Computed values

the aqueous equilibrium [Sc(H2O)7]³⁺ + NH3 ⇌ [Sc(NH3)(H2O)7]³⁺ by PBE0-D3(BJ)/SMD//B3LYP-D4 with no outer waters (remark: the same calculation in ωB97M-V/SMD missed its lab check; the method's mean absolute error on like measurements is 8.8 log units) -> log10 K$_{assoc}$ at T = 25 °C 1.5
the aqueous equilibrium [In(H2O)6]³⁺ + C3H4N2 ⇌ [In(C3H4N2)(H2O)5]³⁺ + H2O, ligand, in any protonation state: pyrazole by PBE0-D3(BJ)/SMD//B3LYP-D4 with no outer waters (remark: the same calculation in ωB97M-V/SMD missed its lab check; the method's mean absolute error on like measurements is 8.8 log units; a structure keeps a stray imaginary mode) -> log10 K$_{assoc}$ at T = 25 °C 3.6